| Formula | Space group | Case | Theory | Result |
|---|---|---|---|---|
| monoclinic Br3CdLi | C2/m, no. 12 | - | rev-vdW-DF2 | volume 29 Å³ per atom |
| tetragonal Au4MgP2 | P42/mnm, no. 136 | - | DFT (r2SCAN) | formation enthalpy -0.1 eV per atom |
| tetragonal CrKLiO4 | I-4, no. 82 | biaxially strained by +1% in the (001) plane | HSE03 | calculated band-gap energy 4.3 eV |
| IrCu5Al | R3m | - | PET-OMAD-S (machine-learned potential) | volume 12 Å³ per atom |